First-principles data

c-elemental silicon, Fe<sub>Si</sub>, charge +1, spin 3/2, about Cs symmetry, nucleus: Si with 3 Si at 2.35 Å and 1 Fe at 2.43 Å, 2.43 Å from the atom with the most spin | DD-PBE0 on HSE06 geometries (remark: not fully relaxed; may be spin-contaminated; not a gapped ground state in this method; sensitive to the k-mesh; rough, as it's sensitive to the k-mesh; the isotropic part lacks core polarization) | isotropic HFCC of ²⁹Si: 31.5 MHz | axial component b of the ²⁹Si hyperfine tensor (A∥ = a + 2b): 6.54 MHz